Calculated properties

cleavage of oxygen from surface-bound MoO₂I, with MoOI and O both staying adsorbed, on Mo₃Si(110) terminated by silicon by optB88-vdW//rev-vdW-DF2 (remark: this method puts whole depositions too far uphill) → ΔE_r (each adsorbed species calculated separately) 0.22 eV
cleavage of chlorine from surface-bound SiCl₂F₂, with SiClF₂ and Cl both staying adsorbed, on tetragonal WSi₂(112) terminated by silicon by rev-vdW-DF2 (remark: not checked against measurements) → ΔE_r (each adsorbed species calculated separately) -1.34 eV
the reaction COOH* → CO* + OH* on Si-terminated NiSi2(111) by RPBE//rev-vdW-DF2 (remark: not checked against measurements) → ΔE_r (each adsorbed species calculated separately) -0.38 eV
the reaction NH3* + O* → NH2* + OH* on Ir(111) by optB88-vdW//rev-vdW-DF2 (remark: not checked against measurements) → ΔE_r (each adsorbed species calculated separately) 0.59 eV
*SiI₂CH₂CHCH₂ → *SiICH₂CHCH₂ + *I on the Ni/Si-terminated NiSi(111) facet by rev-vdW-DF2 (remark: not checked against measurements; the surface itself rearranges) → ΔE_r (each adsorbed species calculated separately) -0.59 eV
a-HfO₂ slab with 6.7 surface OH per nm², reaction CF3C2H4SH → C3H4F3S* + H* (by S-H scission), 1.19 nm² surface unit cell by optB88-vdW//r2SCAN+rVV10 (remark: not checked against measurements; one patch of a glass that a learned potential made; the product is barely a minimum) → E(adsorbed products) − E(separated reactants) -0.97 eV
a-SiO₂ slab with 4.1 surface OH per nm², reaction [C2H3O2]* + MoF6 → F* + [C2H3O2]MoF5 at a full inhibitor layer of acetic acid (bound by AcOH + OH* → C2H3O2* + H2O; 3.4 per nm²), less one molecule per cell,, 1.45 nm² surface unit cell by rev-vdW-DF2//r2SCAN+rVV10 (remark: not checked against measurements; one patch of a glass that a learned potential made; the slab has a lower form) → E(adsorbed products) − E(separated reactants) -0.87 eV, energy of the separated products relative to the separated reactants -0.06 eV
Ti(CH₃)₂(ads) → Ti(CH₃)(ads) + CH₃(ads) on TiSi(210) (Si termination, cell axes b < c < a) by r2SCAN+rVV10//rev-vdW-DF2 (remark: this method puts whole depositions too far uphill) → ΔE_r (each adsorbed species calculated separately) 0.77 eV